Calculated properties

RPBE//rev-vdW-DF2 predicts that HI adsorbed on Ru(0001) precovered with 2.9 CH2CHCH2 per nm² (1.02 nm² cell) (remark: the same calculation in rev-vdW-DF2 missed its lab check on clean surfaces) has an Ead (negative = bound) of 0.25 eV. RPBE//rev-vdW-DF2 predicts that HCN(ads) on Ir(100) (remark: the same calculation in rev-vdW-DF2 missed its lab check) has an Ead (negative = bound) of -1.49 eV and an E_form (ref. CH4(g), NH3(g), H2(g)) of 1.72 eV. optB88-vdW//rev-vdW-DF2 gives CH3CH2I adsorbed on Mo(110) with a precoverage of 1.8 CH2CHCHCH2 nm⁻² (simulation cell of 1.12 nm² in the surface plane) (remark: the same calculation in rev-vdW-DF2 missed its lab check on clean surfaces; the layer has a lower arrangement that the search missed) an Ead (negative = bound) of -1.25 eV and a shift in adsorption energy vs. the clean surface (positive if weaker) of 0.15 eV.